Computed values

Formula, Symmetry, Case, Theory, Remark, Result
Zr4Al3, P6/mmm, "interstitial N next to a vacancy of Zr, vacancy on the 2d Zr site", RPBE + defect scattering theory, not checked against measurements; probably only metastable against splitting into two defects, "average residual resistivity per at.% over crystal directions, dilute limit 61.4 μΩ cm per at.%"
"fluorinated monoclinic HfO2(001), with 7.6 bridging F per nm²", -, "C atom (in C4F5; bonded to 2 C and F) of reacted hexafluorobutadiene (split into C4F5 (on Hf and O) and F (on Hf)), coverage 0.95 per nm²", HSE06 ΔSCF on r2SCAN+rVV10 geometries, "not checked against measurements; one of several forms of this termination; the surface is metastable, as it has a lower form; other products may be lower", C 1s CLS vs. gaseous C4F6 (C bonded to 2 C and F) -0.82 eV
amorphous InGaZnO4 surface carrying 6.9 × 10¹⁴ OH/cm², -, "band of the Al-O stretch of O bonded to Al and two Zn (mixed with the skeletal bend at Zn bonded to four O; one mode per cell) at the reacting site before the step O-AlCl2* + H2O → O-AlCl(OH)* + HCl (earlier: AlCl3 monomer binds at O-H and loses Cl as HCl), simulation cell of 1.2 nm²", DFT-PBEsol, "not checked against measurements; one small patch, and a learned potential made the glass", per-cell infrared absorption intensity for light polarized normal to the surface 58 km/mol
α-quartz SiO2, P3_221, "sulfur-for-oxygen substitution complexed with interstitial hydrogen, charge 0, spin 1/2, about C1 symmetry, nucleus: S with 2 Si at 2.08 to 2.09 Å and 1 H at 2.21 Å, part of the defect, 2.21 Å from the atom with the most spin", r2SCAN on HSE06 geometries, this charge is never the stable one, atomic spin population (Voronoi partitioning) 0.162 electrons
O-deficient site (V_O) with added F close to the a-Al2O3/a-SiO2 interface, -, distance from interface 2 into the amorphous Al2O3: 0.5 Å, TASK, one site in one model; a metastable level in HSE06; the same calculation in HSE06 missed its lab check, (+1/0) charge transition level above the a-Al2O3 VBM 4.87 eV; (0/-1) charge transition level above the a-Al2O3 VBM 3.94 eV
TaN, P-6m2, "interstitial S, S takes a site of N and pushes that atom out, under 1 bar each of H2S and H2, if no compound forms", RPBE on rescaled r2SCAN geometries, "not checked against measurements; the small cell strains the interstitial, raising its energy", log10 of the sulfur solubility (atoms per host atom) at 100 °C -94.2; log10 of the sulfur solubility (atoms per host atom) at 400 °C -53.4; log10 of the sulfur solubility (atoms per host atom) at 800 °C -34.4
system of one NO molecule and an unsupported graphene layer with a benzene-like C6 unit cut out and each of the 6 rim atoms functionalized with one H, -, chemisorbed, r2SCAN+rVV10, "bonds of the sheet break open; the molecule pulls one of the sheet's atoms from its place; one such state, which may not be the lowest", "d(COM–sheet mid-plane) 0.51 Å; in-plane distance from the molecule's centre of mass to the defect centre 1.49 Å; angle between the line from the molecule's N to its O and the normal that points away from the sheet 78 degrees; net molecular charge (Bader) -1.32 e; nearest N–C distance (N in the molecule, C in the sheet) 1.42 Å; nearest N–H distance (N in the molecule, H in the sheet) 1.03 Å"
h-BN, P6_3/mmc, "beryllium-for-boron substitution complexed with a nitrogen monovacancy, at the measured lattice, charge +1, spin 1/2, about Cs symmetry, nucleus: B with 3 N at 1.42 to 1.45 Å, 2.53 Å from the atom with the most spin", PBEsol on HSE06 geometries, this charge is never the stable one, ¹¹B Fermi contact term A_iso 26.7 MHz; ¹¹B anisotropic hyperfine constant b (A∥ = a + 2b) 1.52 MHz; ¹¹B quadrupolar coupling constant C_Q 3.40 MHz; atomic spin population (Voronoi partitioning) 0.007 electrons
Ga2O3 with an amorphous structure, -, "Ga atom (neighbours O at 1.83, 1.88, 1.89 and 1.89 Å; H at 2.19 Å; nearest metal Ga at 2.82 Å; 2.07 Å from the defect) at an O vacancy holding one H (charge 0; as H on metal; the missing O was bonded to 3 Ga; nearest metals Ga at 1.9 Å, Ga at 2.1 Å, Ga at 2.1 Å, Ga at 3.1 Å and Ga at 3.6 Å)", LAK on r2SCAN geometries, a learned potential made the glass; this form is never the stable one in HSE06, l = 0 component of the spin population in the atom's PAW augmentation sphere 0.013 electrons; p-orbital spin population in the atom's PAW sphere 0.008 electrons; local d spin magnetization in the PAW sphere 0.000 electrons
"the aqueous cleavage of the Si-C bond of SiF3-CF3 (a cluster model of a low-k film, as made or after a plasma) by HF", -, "3 further explicit waters, etchant at 1 mol/L, associative path", PBE0-D3(BJ)/SMD//B3LYP-D4, "this method missed its lab check; no saddle was found, so a constrained structure stands in for it; in ωB97M-V/SMD it lies below a neighboring minimum, so is no barrier from that side", free energy of TS1 with respect to the isolated reactants at 25 °C (Si–F formation with 2 H transfers) 32.2 kJ/mol
monoclinic ZrO2, P2_1/c, "carbon-for-oxygen substitution complexed with a magnesium-for-zirconium substitution, charge -1, spin 1/2, on the O site with 3 Zr at a mean 2.09 Å, about C1 symmetry, nucleus: Zr with 6 O at 2.10 to 2.29 Å and 1 C at 2.38 Å, 2.38 Å from the atom with the most spin", PBEsol on HSE06 geometries, this charge is never the stable one, quadrupole interaction constant eQV_zz/h for zirconium-91 -46.2 MHz; atomic spin population (Voronoi partitioning) 0.096 electrons
MgO, Fm-3m, "Li on Mg's site next to N on O's site, charge 0, spin 1, about C2v symmetry, nucleus: Li with 5 O at 1.96 to 2.16 Å and 1 N at 2.28 Å, part of the defect, 2.28 Å from the atom with the most spin", hybrid DFT (HSE06), -, ⁷Li Fermi contact coupling A_iso -0.08 MHz; axial component b of the ⁷Li hyperfine tensor (A∥ = A_iso + 2b) 2.39 MHz; nuclear quadrupole coupling constant of lithium-7 0.04 MHz; atomic spin population (Voronoi partitioning) 0.017 electrons; p-orbital spin population in the atom's PAW sphere 0.001 electrons
zincblende GaAs, F-43m, "oxygen-for-arsenic substitution complexed with a sulfur-for-arsenic substitution, q = +1, S = 1/2, approximate Cs symmetry", r2SCAN on HSE06 geometries, this charge is never the stable one, total spin population on the As atoms 0.30 electrons; total spin population on the Ga atoms 0.56 electrons; total spin population on the O atoms 0.08 electrons; total spin population on the S atoms 0.06 electrons
adlayer of atomic Al on Al/Cu-terminated θ-CuAl2(101), -, A = 1.41 nm², optB88-vdW//rev-vdW-DF2, not checked against measurements, "E_f per adsorbate at 0.7 nm⁻² (average, referenced to bulk Al) 0.02 eV; E_f per adsorbate at 2.1 nm⁻² (average, referenced to bulk Al) -0.10 eV; E_f per adsorbate at 4.3 nm⁻² (average, referenced to bulk Al) -0.12 eV; E_f per adsorbate at 12.8 nm⁻² (average, referenced to bulk Al) -0.09 eV; E_f per adsorbate at 14.9 nm⁻² (average, referenced to bulk Al) -0.05 eV"
the reaction BH3* → BH2* + H* on Rh(211) precovered with 1.7 acac per nm², -, "1.78 nm² cell, acac: acetylacetonate", optB88-vdW//rev-vdW-DF2, the same calculation in rev-vdW-DF2 missed its lab check on clean surfaces' barriers; any barrier to entering the layer is left out, "apparent activation barrier, referenced to the gas-phase reactant -2.34 eV"
Si on C's site near the interface of Al2O3 on 4H-SiC(0001), -, "3.2 Å into the 4H-SiC from interface 2, the C face, (000-1), of 4H-SiC against Al2O3, at a site bonded to 4 Si", hybrid DFT (HSE06), one site in one model; a metastable level; this method missed its lab check, "(0/-1) charge transition level above the VBM of 4H-SiC 2.93 eV; thermodynamic charge-transition level ε(0/-1) below the conduction-band minimum of 4H-SiC 0.20 eV; (0/-1) charge transition level above the a-Al2O3 VBM 5.45 eV; E_c − E(0/-1), amorphous Al2O3 -0.01 eV; (-1/-2) charge transition level above the VBM of 4H-SiC 1.85 eV; thermodynamic charge-transition level ε(-1/-2) below the conduction-band minimum of 4H-SiC 1.29 eV"
Ru, Fm-3m, "strained along the (100) plane normal, no lateral cell relaxation", DFT (r2SCAN), "run without spin, though a magnetic state lies lower at the highest stress; past the first instability in r2SCAN", volume change at 9% tensile strain 9.0 %; volume change at 12% tensile strain 12.0 %; volume change at 15% tensile strain 15.0 %; volume change at 18% tensile strain 18.0 %; volume change at 21% tensile strain 21.0 %; volume change at 24% tensile strain 24.0 %
"4H-SiC(0001), with one OH on each top Si atom", -, "reaction O-H* + ZnEt2 → O-ZnEt* + C2H6 (first ligand exchange), 0.98 nm² cell", RPBE//r2SCAN+rVV10, not checked against measurements; on the hexagonally stacked one of this polytype's two terraces, "reactant adsorption energy (negative if bound) 0.36 eV; reaction energy with reactants and products at infinite separation -1.02 eV; reaction energy ΔE_r before product desorption, referenced to the separated reactants -0.81 eV; desorption energy of the gaseous byproduct -0.21 eV"
NbN, P-6m2, "gold diffusing by the vacancy mechanism, replacing nitrogen, with a nitrogen-site vacancy as its partner", RPBE on r2SCAN geometries, not checked against measurements; activation energies built on it missed their lab check, barrier to migration parallel to the (001) plane 3.20 eV; upper limit on the migration energy for diffusion in all three dimensions 3.83 eV; energy of the highest solute–vacancy exchange transition state above the lowest-energy solute–vacancy pair 1.34 eV
a-GaZnO (Ga:Zn = 5:1), -, "O atom (neighbours Ga at 1.93 Å (which has 4 O), Ga at 1.95 Å (5 O), Ga at 1.95 Å (3 O), Zn at 2.37 Å (6 O); 2.67 Å from the defect) at an O vacancy (charge 0; the missing O was bonded to 3 Ga; nearest metals Ga at 1.5 Å, Ga at 1.6 Å, Ga at 2.8 Å, Ga at 3.1 Å and Ga at 3.7 Å), 1 eV broadening applied, energy calibrant: measured ZnO peak", r2SCAN with a full core hole, not checked against measurements; a learned potential made the glass, "oxygen K-edge photoabsorption cross section at peak 1 of 3 1.32 Mb; O K-edge absorption cross section at the 2nd of 3 peaks 0.89 Mb; O K-edge XAS peak height (absolute cross section, 3rd of 3 peaks) 0.87 Mb"
Si(110) with adsorbed H covering the rest of the surface, -, "band of the symmetric As-H stretch of AsH2 bonded to Ge (mixed with the Si-H stretch of SiH bonded to three Si; one mode per cell) at the reacting site after the step AsH3(g) → AsH2* + H* (at two bonded surface atoms (bare Ge and bare Ge)), simulation cell of 1.3 nm²", DFT-PBEsol, not checked against measurements; the product may have lower forms, per-cell infrared absorption intensity for light polarized normal to the surface 7.7 km/mol
β-Si3N4, -, gadolinium-for-silicon substitution, DD-RSH-CAM, the carriers may be the host's own; a charge may not be stable; this method missed its lab check; 4f levels left out, ε(-/3-) − E_v 6.36 eV; E_c − ε(-/3-) 0.51 eV
bare Mo(110) substrate, -, "ordered monolayer of the carboxylic acid C11H5F17O2 (R-COOH → RCOO* + ½ H2, R = 1H,1H,2H,2H-perfluorodecyl)", BEEF-vdW on rev-vdW-DF2 geometries, "this kind of calculation missed its lab check; at one density or more, a carboxylate has bent over, and binds through its carbon too", "most stable coverage by energy per molecule (among 2.38, 2.86 and 3.58) 3.58 molecules/nm²"
"amorphous mixed oxide of indium, gallium and zinc in the atomic proportions 3:1:1", -, "Zn atom (bonded to 4 O; 2.51 Å from the defect) at interstitial H (charge -1; as a hydroxyl; nearest metals Zn at 2.3 Å, In at 2.5 Å, Zn at 2.5 Å, In at 2.7 Å and In at 3.0 Å)", DFT (r2SCAN), "not checked against measurements; a learned potential made the glass; metals trap two of the electrons, and in HSE06 such forms are almost never as stable as charge +1; without the cell's charged background, about 0.2 eV higher per unit of positive charge; with the core hole its sign may differ", "initial-state Zn 1s core-level shift (CLS) from the mean Zn binding energy in the defect-free film -0.01 eV; initial-state contribution to the Zn 1s binding energy shift, referenced to the same atom with no defect present 0.00 eV"